MgPtTe (F-43m), substitutional Se on the Te site (Se_Te), sublattice concentration 1/8 / r²SCAN / a-axis lattice constant: 6.326 angstrom / average distance from the dopant site to its 4 nearest neighbors: 2.778 angstrom / volumetric strain based on volume per atom: -1.121 %
MnFe2Pt8 (C2/m) / r²SCAN / a-axis lattice constant: 13.91 angstrom / b-axis lattice constant: 3.928 angstrom / c: 6.205 angstrom / crystallographic density Dx: 17.62 g cm⁻³ / average nearest-neighbour interatomic distance: 2.666 angstrom / conventional unit-cell parameter β: 106.3 °
body-centered cubic molybdenum / r²SCAN / a-axis lattice constant: 3.151 angstrom [expt.: a = 3.15 Å (bcc, 298 K)]
Ba2ZrSnO6 (I4/mmm) / r²SCAN / a-axis lattice constant: 5.892 angstrom / c: 8.331 angstrom